Calculations on gaseous RhF2(NH2) (name: amidodifluororhodium) with G0W0@ωB97X-D3(BJ)//ωB97X-D3(BJ) (remark: not checked against measurements; a ground state's spin is unsure) yield a binding energy of occupied level 1, counted from the highest, with levels of like energy grouped of 10.2 eV, a binding energy of occupied level 2, counted from the highest, with levels of like energy grouped of 10.2 eV, a binding energy of occupied level 3, counted from the highest, with levels of like energy grouped of 10.7 eV, a binding energy of occupied level 4, counted from the highest, with levels of like energy grouped of 10.8 eV, a binding energy of occupied level 5, counted from the highest, with levels of like energy grouped of 10.9 eV and a binding energy of occupied level 6, counted from the highest, with levels of like energy grouped of 11.1 eV.
With HSE06 on r2SCAN+rVV10 geometries, we obtain for gallium-doped Hf0.5Zr0.5O2, antipolar orthorhombic phase (Pbca), 12.5% of cation sites doped, 3.12% of oxygen sites vacant as compensation (clamped to the polar phase's (001) plane at +2% biaxial strain, in its own lowest orientation, one quasi-random Hf14Zr14Ga4O62 cell) (remark: not checked against measurements) a calculated band gap (counting any defect levels) of 5.3 eV.
Calculations on Au(Mg) in ordered Mg0.25Zn0.75Se [P-43m] (an ordered alloy) with DD-RSH-CAM (remark: this method missed its lab check) yield a highest stable charge state of 1 e and a minimum stable charge state of -1 e.
Calculations on an O atom (bonded to 3 Hf at 2.02 to 2.11 Å; 2.7 Å from the defect's centre; 4.5 Å into the amorphous HfO2 from the other interface) at interstitial H (charge +1; 6.7 Å into the amorphous HfO2 from the interface) in a stack of a-HfO2 on monolayer WSe2 with PBEsol ΔSCF on HSE06+D3(BJ) geometries (remark: atoms' shifts narrowly missed their lab check; one small model of the interface; includes a wider rearrangement of the stack) yield an O 1s chemical shift relative to the same atom in the absence of the defect of 0.44 eV, an O 1s core-level shift in the initial-state approximation, with respect to the same atom in the absence of the defect of 0.31 eV and a final-state component of the O 1s CLS vs. the same atom in the defect-free cell of 0.13 eV.
With rev-vdW-DF2//r2SCAN+rVV10, we obtain for the reaction Br(g) → Br(surface) on initially clean Ag(111) after adsorption of 1.2 Br atoms per nm² (0.86 nm² cell) (remark: r2SCAN+rVV10 missed its lab check) a mean energy of reaction for building up this coverage from zero of -2.82 eV.
With optB88-vdW//rev-vdW-DF2, we obtain for Al(iPr-amd)(C2H5)2 adsorbed on Al/Cu-terminated θ-CuAl2(101) (iPr-amd: N,N'-diisopropylacetamidinate) (remark: the same calculation in rev-vdW-DF2 missed its lab check) an E_ads (negative if bound) of -1.24 eV and a formation energy relative to Al(s), CH4(g), NH3(g) and H2(g) of 6.62 eV.
With PBEsol on HSE06 geometries, we obtain for an Al(Hf)-F(O) pair in HfO2 (hafnium oxide) [Pca21] (charge -1, spin 1/2, on the O site with 3 Hf at a mean 2.10 Å, about C1 symmetry, nucleus: Hf with 7 O at 2.06 to 2.27 Å, 3.46 Å from the atom with the most spin) (remark: hardly checked against measurements for such a metal; this charge is never the stable one; the electron may be partly the host's own; the orbital term is left out, and may be large; the isotropic part lacks core polarization) an isotropic hyperfine coupling constant of ¹⁷⁷Hf of -6.79 MHz and an axial part (A∥ − A_iso)/2 of the ¹⁷⁷Hf hyperfine tensor of 2.32 MHz.
With LAK on r2SCAN geometries, we obtain for a Zn atom (bonded to 5 O; 3.04 Å from the defect) at an O vacancy (charge +2; the missing O was bonded to 2 Ga and 1 Zn; nearest metals Zn at 2.8 Å, Ga at 2.9 Å, Ga at 3.0 Å, Zn at 3.0 Å and Ga at 3.3 Å) in non-crystalline Ga-Zn oxide of metal composition Ga:Zn = 1:2 (remark: such values missed their lab check; a learned potential made the glass; includes a lasting rearrangement of the glass; the sign means little, as η is near 1) a C_Q (e²qQ/h) of ⁶⁷Zn of 16.4 MHz.
With PBEsol ΔSCF on r2SCAN geometries, we obtain for Te on As's site next to a vacancy of As in zinc-blende AlAs [F-43m] (charge 0, atom: Al with 2 As at 2.48 to 2.49 Å, 1 Al at 2.72 Å and 1 Te at 3.10 Å, 2.0 Å from the defect) (remark: such values missed their lab check, which had only other elements; one k-point can split like atoms by about 0.3 eV) an Al 2p XPS chemical shift relative to the defect-free host of 0.10 eV.
Calculations on acetylacetone (enol) adsorbed on AlN(0001), with three F for every four top Al atoms (coverage 1.00 per nm², intact) with r2SCAN+rVV10 (remark: the slab has an unscreened polarization field; a bond of the surface opens) yield a Bader net charge on the adsorbed molecule or its fragments of 0.02 e and an adsorbate-induced shift of the vacuum level of -0.65 eV.
Calculations on an ordered monolayer of the amine C6H7N (R-NH2 → RNH2*, R = phenyl) on adsorbate-free monoclinic ZrO2(-111) surface (4.51 molecules per nm², 2 per cell) with r2SCAN+rVV10 on rev-vdW-DF2 geometries (remark: not checked against measurements) yield a per-molecule reaction energy ΔE_r (from the uncoated surface and gaseous reactant, ΔE_r < 0 favorable) of -1.32 eV.
Calculations on an In atom (neighbours O at 1.98, 2.05, 2.13 and 2.14 Å; nearest metal Zn at 3.18 Å) in non-crystalline In-Zn oxide of metal composition In:Zn = 1:5 (defect-free, quenched sample 5) with DFT (r2SCAN) (remark: not checked against measurements; a learned potential made the glass) yield an In 1s binding energy shift in the initial-state approximation, relative to the In mean in the pristine film of 0.24 eV.
Calculations on the aqueous oxidation of the Si-C bond of Si(OH)2F-CH3 (a cluster model of a low-k organosilicate) by H2SO5 (3 further explicit waters, etchant at 1 mol/L, its parts already together, multistep oxidation) with B3LYP-D4/C-PCM (remark: this method missed its lab check) yield a Gibbs energy change at 25 °C on going from the structure at the foot of the ωB97M-V barrier to the one at its top of 121.3 kJ/mol.
With r2SCAN+rVV10, we obtain for a short-circuited metal-ferroelectric-metal capacitor of P4mm KNbO3(001) with NbO2-terminated SrNbO3(001) as the metal (17 cation planes thick, ending in KO, cubic perovskite SrNbO3 strained to fit the film, started as one domain, polarity named as it started, planes counted from the interface that the polarization points away from) (remark: not checked against measurements; the film split into two opposed domains, so its polarization and field are only means) a layer-resolved out-of-plane cation–anion polar shift (cation layer 13) of -0.07 Å, a layer-resolved out-of-plane cation–anion polar shift (cation layer 14) of -0.14 Å, a layer-resolved out-of-plane cation–anion polar shift (cation layer 15) of -0.11 Å, a layer-resolved out-of-plane cation–anion polar shift (cation layer 16) of -0.18 Å and a layer-resolved out-of-plane cation–anion polar shift (cation layer 17) of -0.19 Å.
Calculations on SiHI2* on Si-terminated PtSi(011) (b < a < c) at a preadsorbed F coverage of 10.1 nm⁻² (1.58 nm² cell) with rev-vdW-DF2 (remark: the surface itself rearranges; the layer rearranges into a lower form than its reference; an adsorbed state may be short-lived; the layer has a lower arrangement that the search missed; may include a further rebuilding of the surface) yield a net adsorbate charge (Bader partitioning of the electron density) of 0.30 e, a change in work function due to adsorption of -0.33 eV and a top harmonic vibrational frequency of the adsorbed species of 2165 cm^-1.
Calculations on the loss of one I atom from adsorbed CH3CH2I to the Ru(0001) surface, leaving C2H5* and I*, at a CH2CHCH2 precoverage of 2.9 per nm² (1.02 nm² cell) with harmonic transition-state theory on optB88-vdW//rev-vdW-DF2 (remark: the same calculation in rev-vdW-DF2 missed its lab check on clean surfaces' barriers; the program warned about an electronic state) yield a log10(k_1/s⁻¹), forward step, T = 200 °C of 11.0, a log10(k_1/s⁻¹), forward step, T = 300 °C of 11.4, a log10(k_1/s⁻¹), forward step, T = 400 °C of 11.7 and a log10 of the backward rate constant in site⁻¹ s⁻¹ at 300 °C and unit coverages of -1.2.